* Sr2MgH6 [P-3m1], -1% uniaxial strain along [11-20]: PBEsol (remark: doubtful) hole effective mass m_h* harmonically averaged over directions 0.779 m0
* MgTaVO6 [Cm]: HSE06 (remark: doubtful) hole effective mass m_h* harmonically averaged over directions 2.040 m0
* ordered Hf0.8Zr0.2S2 [C2/m], +1.5% shear deformation between [010] and [001]: r2SCAN+D3(BJ) hole effective mass m_h* harmonically averaged over directions 0.783 m0, E_strained − E_unstrained 0.860 meV atom⁻¹, shear stress 0.827 GPa
* zinc-blende CdS [F-43m], +1% uniaxial strain along [110]: LDA hole effective mass m_h* harmonically averaged over directions 0.271 m0, E_strained − E_unstrained 0.381 meV atom⁻¹, uniaxial tensile stress (negative in compression) 0.524 GPa [measured: unstrained CdS (wurtzite, zincblende): hole mass = 0.8 m_e (300 K)]
* CAuClSe [Cmcm], (010) in-plane biaxial strain of -1%: r2SCAN+D3(BJ) hole effective mass m_h* harmonically averaged over directions 1.120 m0
* Rb2TaNbO6 [Imm2], +3.38% shear deformation between [010] and [100]: r²SCAN (remark: doubtful) hole effective mass m_h* harmonically averaged over directions 1.654 m0
* C6H3F3 [C2/c], P = 1.5 GPa: HSE06+D3(BJ) (remark: doubtful) hole effective mass m_h* harmonically averaged over directions 3.421 m0
* CH4N2Se [P4/nmm], P = 1 GPa: r2SCAN+D3(BJ) hole effective mass m_h* harmonically averaged over directions 1.667 m0
* SbNO2Cl6 [Cmmm]: rev-vdW-DF2 (remark: doubtful) hole effective mass m_h* harmonically averaged over directions 1.710 m0
* B-Ta2O5 [C2/c], +2% biaxial strain in the (100) plane, other dimensions held: PBEsol (remark: doubtful) hole effective mass m_h* harmonically averaged over directions 4.101 m0
* Fe2P2N3Br3 [P1]: r²SCAN (remark: doubtful) hole effective mass m_h* harmonically averaged over directions 2.131 m0
* Pb2FeAsO6 [Fm-3m]: r²SCAN (remark: not the ground state) hole effective mass m_h* harmonically averaged over directions 0.499 m0, largest local magnetic moment (spin contribution) 4.081 μB
* ilmenite-type LiNbO3 [R-3], +2.25% uniaxial strain along [1-100]: PBEsol (remark: doubtful) hole effective mass m_h* harmonically averaged over directions 1.760 m0
* Cu2Bi2ZrO4SeS [Cmcm]: PBEsol (remark: doubtful) hole effective mass m_h* harmonically averaged over directions 0.686 m0
* In4Al3PAs6 [R3m]: r²SCAN hole effective mass m_h* harmonically averaged over directions 0.181 m0
* Rh4Sb4SeS3 [R3]: GLLB-SC hole effective mass m_h* harmonically averaged over directions 0.361 m0
* NaSrSb [P6_3/mmc]: SCAN+rVV10 (remark: doubtful: the gap is so narrow that the bands may be inverted) hole effective mass m_h* harmonically averaged over directions 0.122 m0
* double perovskite Sr2YSbO6, P = 8 GPa: PBEsol (remark: doubtful) hole effective mass m_h* harmonically averaged over directions 1.930 m0
* Be2SnGePAs3 [P1]: N12 hole effective mass m_h* harmonically averaged over directions 0.215 m0
* BaBe2ZnB2O6F2 [P-3], at 4 GPa: PBEsol (remark: doubtful) hole effective mass m_h* harmonically averaged over directions 2.156 m0
* pyrite-type GeN2, uniaxial [111] strain of -3%: TASK (remark: doubtful) hole effective mass m_h* harmonically averaged over directions 0.480 m0
* Cd3Zn4Te7 [Cm]: BEEF-vdW hole effective mass m_h* harmonically averaged over directions 0.187 m0
* C8H8N18O8 [P-1], +1% biaxial strain in the (001) plane: r2SCAN+D4 hole effective mass m_h* harmonically averaged over directions 5.159 m0
* Na2SiS3 [C2/m]: r²SCAN (remark: doubtful) hole effective mass m_h* harmonically averaged over directions 1.538 m0